First-principles data

FeRuIr6 in Cmmm by AM05 (remark: not the ground state; doubtful: it includes the strain energy of another functional's geometry) => energy of mixing from RuIr3 and FeIr3 in the I4/mmm structure 4.313 meV/atom